With DFT-PBEsol, we obtain for AlBSb2 (R3m) a volume of 23.4 Å³/atom.

Calculations on Mo3ReS8 (Pm) ((001)-plane biaxial strain: -0.8%) with DFT (LDA) yield a theoretical band gap of 0.00 eV.